| Crystal | Case | Theory | Shortest nonbonded distance from adsorbate H to surface H [Å] |
|---|---|---|---|
| RuCp2 adsorbed on Si(111), with one CH3 on each top Si atom | coverage 0.87 × 10¹⁴ cm⁻², molecular state | r²SCAN+rVV10 | 2.25 |